An In atom (neighbours O at 2.09, 2.11, 2.14, 2.14 and 2.29 Å; nearest metal Ga at 3.08 Å; 3.05 Å from the defect) at an O vacancy holding two H (charge +1; as H2; the missing O was bonded to 1 Ga and 2 Zn; nearest metals Ga at 1.8 Å, Zn at 2.6 Å, Zn at 2.8 Å, In at 3.1 Å and Ga at 3.7 Å) in InGaZnO4 (amorphous, low density, 4.75 g/cm³) was studied in LAK on r²SCAN geometries (remark: not checked against measurements; a learned potential made the glass; the structure isn't a minimum in HSE06; the isotropic part lacks core polarization; this form is never the stable one in HSE06), where its ¹¹⁵In Fermi contact hyperfine coupling equals -33.1 MHz, its principal value of A(¹¹⁵In) with the smallest magnitude equals -30.6 MHz, its intermediate-magnitude principal value of the ¹¹⁵In hyperfine tensor equals -33.4 MHz and its largest-magnitude eigenvalue of the In-115 hyperfine matrix equals -35.3 MHz.